DFT results

rhombohedral CrPdTe3 in R-3, #148
functional: r2SCAN
elastic stiffness C15: -2.8 GPa

triclinic Mn9O13Zn2 in P-1, #2
functional: r2SCAN+U
Zn 3d PDOS per atom integrated over occupied states: 9.9
occupied Zn 3d band centre relative to the VBM: -6.00 eV
Mn 3d PDOS per atom integrated over occupied states: 5.1
occupied Mn 3d band centre relative to the VBM: -3.68 eV
O 2p PDOS per atom integrated over occupied states: 5.2
occupied O 2p band centre relative to the VBM: -4.40 eV

monoclinic BaO8PdS2 in C2/m, #12
functional: r2SCAN shifted to the HSE06 gap
n∞: 1.68
electronic dielectric constant: 2.82
refractive index n (λ = 589 nm): 1.70
static electronic birefringence: 0.142
birefringence value (Δn) at λ = 589 nm: 0.163
Abbe coefficient: 36

rhombohedral Ca2Cu2Ge2La in R-3m, #166
functional: r2SCAN+rVV10
bulk modulus K: 39 GPa

monoclinic AgBaS3Tb in C2/m, #12
functional: r2SCAN+rVV10
average partial charge on silver by Bader partitioning: 0.37 e
average partial charge on barium by Bader partitioning: 1.47 e
average partial charge on terbium by Bader partitioning: 1.96 e
average partial charge on sulfur by Bader partitioning: -1.27 e

Ba2Ga in I4/mmm
functional: r2SCAN+rVV10
imaginary part of the dielectric constant due to interband transitions at 0.5 eV: 31
imaginary part of the dielectric constant due to interband transitions at 0.75 eV: 25
imaginary part of the dielectric constant due to interband transitions at 1 eV: 22
imaginary part of the dielectric constant due to interband transitions at 1.25 eV: 19
imaginary part of the dielectric constant due to interband transitions at 1.5 eV: 14
imaginary part of the dielectric constant due to interband transitions at 2 eV: 11

C9H8N4 in P42/n
functional: r2SCAN+rVV10 shifted to the HSE06 gap
n∞: 1.63
electronic dielectric constant: 2.65
refractive index n (λ = 589 nm): 1.65
static electronic birefringence: 0.027
birefringence value (Δn) at λ = 589 nm: 0.028
Abbe coefficient: 49

CaNi2(VO)2(PO4)4 in Pmc21
functional: r2SCAN+U shifted to the HSE06 gap
refractive index at 589 nm for light polarized along a: 1.97
refractive index nb at 589 nm: 2.04
index of refraction for c-polarized light (589 nm): 2.25

triclinic Ag2Cu5Pd5 in P-1, #2
functional: r2SCAN
average Bader volume of Pd: 15.8 Å³
average Bader volume of Cu: 11.7 Å³
average Bader volume of Ag: 15.1 Å³

C10H9N3OS in P-1
functional: r2SCAN+rVV10
heat of formation: -0.08 eV/atom

rhombohedral Ac3HoK4S8 in R-3m, #166
functional: r2SCAN+rVV10
in-plane (ab) hole effective mass: 1.4 m₀
effective mass of holes in the c direction: 4.2 m₀

cubic BiMg2O4 in Fd-3m, #227
functional: r2SCAN
volume scaling exponent of the magnetic moment: 0.34
B: 134 GPa